Calculated properties

crystal & symmetry & case & functional & remark & result \\
\hline
Rh2Cu3 & R-3m & - & r²SCAN & - & magnetization M 0.00 Bohr magnetons per atom \\
monoclinic AgCuSnTe₃ & P2₁/m, No. 11 & - & r2SCAN+rVV10 & - & shear modulus of elasticity 12 GPa; Young's modulus E 33 GPa \\
WNi3 & Pmmn & (021) surface, no spin & PBEsol & - & electron work function 5.04 eV \\
trigonal SrMg₂Sb₂ & P3̄m1, No. 164 & - & r2SCAN+rVV10 & - & formation energy of the most stable exchange antisite pair 2.46 eV \\
Co2Mn3O8 & Pmn21 & (012) surface & r²SCAN & may be polar & γ_surf 1.27 J/m^2 \\
monoclinic Ti(SeO₃)₂ & P2₁/c, No. 14 & - & r²SCAN & - & magnetization M 0.00 Bohr magnetons per atom \\
cubic Mg₃HgTe₄ & P4̄3m, No. 215 & Bi_{Te} & the study of a defect (r2SCAN+rVV10, along one configuration coordinate) & - & full width at half-maximum (FWHM) of the defect-related PL band at 300 K 0.33 eV; total Huang-Rhys (HR) factor of the defect centre 14.2 \\
monoclinic BaGaN(203̄) slab & C2/m, No. 12 & - & r²SCAN & - & electron work function 2.46 eV \\
rhombohedral YBiO₃ & R3c, No. 161 & V_{Bi} & the study of a defect (r2SCAN, against HSE06's band edges) & - & ΔE_f of the defect at midgap under optimal growth conditions for its formation 0.24 eV \\
monoclinic Zn₂BeTe₃ & Cc, No. 9 & - & HSE06 & - & calculated minimum direct energy gap 2.89 eV; calculated E_g^SOC 2.51 eV \\
monoclinic LaZnB₅O₁₀ & P2₁/c, No. 14 & - & r²SCAN & - & formation energy per atom -2.73 eV/atom \\
tetragonal Ta₉VO₂₅(110) slab & I4̄, No. 82 & - & r²SCAN & - & γ_surf 1.13 J/m^2 \\